Formula; System; Functional; Remark; Shortest bond length N-Si [Å]; Longest bond length N-Si [Å]; Bond length N-Zr (to the surface) [Å]; Height above the adsorbate-free surface's top heavy atom [Å]
bare monoclinic-phase ZrO₂ (-111) substrate; N atom (bonded to 3 Si, and to Zr of the surface) of intact adsorbed trisilylamine, at a coverage of 0.75/nm²; r²SCAN+rVV10; at best metastable, as a reacted form is lower; 1.76; 1.93; 2.37; 1.4